Calculated properties

Within SOGGA, the neutral point defect Al_Sc in AlZn2Au4Sc [R-3m, no. 166] (32-atom cell, chemical potentials of the pure elements) (remark: doubtful: it includes the strain energy of another functional's geometry) is found to have a defect formation energy of 1.71 eV.

A (010)-oriented surface of Ge6SiC [Cm, no. 8] (thickness t = 9.4 Å) was studied in DFT (PBEsol), where its work function equals 4.53 eV.

Within DFT (PBEsol), Pt3Pd5Ru [Imm2, no. 44] (remark: doubtful) is found to have a density of states within about 0.4 eV of the Fermi level of 1.491 states/eV per atom, a largest spin moment on one atom of 1.120 μB and an energy of mixing from RuPt8 and RuPd8 in the I4/mmm structure of -20.56 meV/atom.

A sheet of HfZrS2Se2 [Pm] (2 layers) was studied in HISS (remark: doubtful), where its mean electron mass equals 0.45 m_e.

A (110)-oriented surface of Pd5MnMg4 [P4/mmm, no. 123] (thickness t = 4.3 Å) was studied in HSE12s (remark: not the ground state; doubtful), where its work function equals 3.88 eV.

The point defect Sb_Fe in iron digermanide [I4/mcm, no. 140] (site fraction 1/8) was studied in r2SCAN meta-GGA, where its lattice constant a equals 6.089 Å, its lattice constant c equals 5.065 Å, its mean distance from the doped site to its 10 nearest neighbours equals 2.799 Å and its change in volume per atom equals 9.020 %.

The point defect Mn_Mo (site 1 of 2) in Mo2NbTa4C7 [Cm, no. 8] (site fraction 1/6) was studied in MACE-MPA-0 (machine-learned potential), where its substitution energy equals 0.67 eV.

Within r2SCAN meta-GGA, In7CrNi8 [Cmmm, no. 65] (pair arrangement: intermediate) is found to have a density of states within about 0.4 eV of the Fermi level of 0.521 states/eV per atom, a spin polarisation near the Fermi level of -3.39 %, a net spin moment of the cell of 8.864 μB and a largest spin moment on one atom of 3.558 μB.

The point defect Cd_Hg in Zn2HgSe3 [Cc, no. 9] (site fraction 1/6) was studied in r2SCAN+SOC (remark: doubtful: it includes the strain energy of another functional's geometry), where its substitution energy equals -0.97 eV.

Within r2SCAN meta-GGA, the point defect Cr_P in silver tetrathiophosphate [Pmn2_1, no. 31] (site fraction 1/4) is found to have a net spin moment of the cell of 1 μB and a largest spin moment on one atom of 1.387 μB.

Vanadium incorporated on the Zn sublattice in ordered Hg0.6Zn0.4Te [Cm, no. 8] (site fraction 1/6) was studied in HSE06 hybrid DFT, where its substitution energy equals 0.01 eV.

Within r2SCAN meta-GGA, the neutral point defect Vac_Au in AuLaSTe [Pbcm, no. 57] (32-atom cell, chemical potentials of the pure elements) is found to have a defect formation energy of 0.53 eV.

Within vdW-DF3-opt2, the (0001) surface of Hf6In2N [P-3m1] (15.3 Å film) is found to have a theoretical band gap of 0.00 eV.

Al5Cu2Ni2Co [P4mm, no. 99] was studied in PET-OMat-S (machine-learned potential), where its energy of formation equals -0.46 eV/atom.

Within r2SCAN meta-GGA, K4AgAuBr10 [P4mm] is found to have a volume of 33.5 Å³/atom.

Within WC, HfMo2N3 [P6322] is found to have a density of states within about 0.4 eV of the Fermi level of 0.413 states/eV per atom.

A (11-20)-oriented surface of CuLiNaF6 [P312, no. 149] (thickness t = 5.0 Å) was studied in DFT-LDA (remark: doubtful), where its work function equals 8.51 eV.

Within HSEsol, MgSnBi2 [I-42d] is found to have a theoretical band gap of 0.00 eV.

The point defect Ta_Nb (site 3 of 3) in Nb3Si5C8 [P3m1, no. 156] (with 16.7% tantalum) was studied in DFT-LDA, where its density of states within about 0.4 eV of the Fermi level equals 0.342 states/eV per atom.

Within r2SCAN-L, Ir2CaSiGe [P4/nmm, no. 129] (remark: doubtful: it includes the strain energy of another functional's geometry) is found to have an energy of formation of -0.78 eV/atom.

P substituting for C in TiNb2C2 [C2/c] (1 in 12) was studied in r2SCAN meta-GGA, where its density of states within about 0.4 eV of the Fermi level equals 0.512 states/eV per atom.

Within PBEsol+SOC, a (100)-oriented surface of Ir2USi2 [P4/nmm, no. 129] (thickness t = 4.1 Å) (remark: not the ground state) is found to have a density of states within about 0.2 eV of the Fermi level of 1.347 states/eV per atom, a largest spin moment on one atom of 1.347 μB and a largest orbital moment on one atom, in size of 1.908 μB.

The point defect P_O (site 4 of 4) in W2CuCaO8 [P-1, no. 2] (site fraction 1/32) was studied in r2SCAN meta-GGA, where its net spin moment of the cell equals 3 μB and its largest spin moment on one atom equals 0.684 μB.

The neutral point defect Mg_i in ordered Mg0.4Cd0.6S0.8Te0.2 [R3m, no. 160] (40-site supercell) was studied in r2SCAN meta-GGA (remark: doubtful: the cell, or its vacuum, may be too small for this result), where its largest shift of a host atom equals 0.342 Å.

Sn4Au5 [I4/m, no. 87] was studied in DFT (PBEsol) (remark: without LO-TO splitting), where its top optical phonon equals 166 cm-1.

A sheet of Cr2PdTe6 was studied in r2SCAN meta-GGA (remark: doubtful: the moment doesn't fit the electron count, so bands are partly filled on this k-mesh), where its largest spin moment on one atom equals 3.082 μB.

Within DFT (PBEsol), MnCo5Ga2 [I4/mmm] is found to have an energy of formation of -0.12 eV/atom.

Fe3Mn [P4/mmm, no. 123] was studied in MS-B86bl, where its net moment equals 1.84 μB/atom.

Within PET-OMAD-S (machine-learned potential), CaAg2TeSe4 [Imma] is found to have a bulk modulus of 60 GPa.

Cu2SiS3 [Imm2, no. 44] was studied in HISS (remark: doubtful), where its hole mass (harmonic mean over directions) equals 1.024 m_e.

The point defect N_O (next to 1 Be) in BeK2O2 [P2_1/c, no. 14] (site fraction 1/16) was studied in r2SCAN meta-GGA, where its net spin moment of the cell equals 1 μB and its largest spin moment on one atom equals 0.497 μB.

In4Cu2Sr3 [C2/m, no. 12] was studied in r2SCAN meta-GGA, where its shortest distance between two atoms equals 2.742 Å.